Computed values

Compound & System & Theory & Remark & Result \\
\hline
amorphous W50Si20N30 with one W atom replaced by Ga & unweighted average over sites & DFT (r2SCAN) & a learned potential made the glass & Bader charge of Ga 0.81 e; V_Bader(Ga) 11.6 Å³; local magnetic moment of Ga 0 μ_B; NN distance around Ga 1.98 Å \\
an extra Ga atom in amorphous La2Si2O7 & charge +2, mean over cells' lowest sites & DFT (r2SCAN) & a learned potential made the glass & Bader charge of Ga 1.34 e; net magnetic moment (spin) 1 μ_B \\